Computed values

formula & theory & remark & r(Al···C) of the scissile bond in the transition structure [Å] & abs(ν_imag) at the TS, rigid slab [1/cm] & net adsorbate charge at the transition state from Bader analysis [e] & ZPE correction to the forward barrier [eV] \\
\hline
decomposition of surface-bound Al(C2H5)Cl2 to surface-bound AlCl2 and C2H5 on aluminum-terminated NiAl(100) & rev-vdW-DF2 & - & 2.43 & 40 & -1.44 & -0.03 \\
Al–ligand bond cleavage on Al-terminated Ni2Al3(10-11) (Al(CH3CH(CH2)CH3)Cl* → AlCl* + CH3CH(CH2)CH3*) & rev-vdW-DF2 & the barrier may be too low, as DFT didn't follow the whole path & 2.51 & 20 & -0.96 & -0.03 \\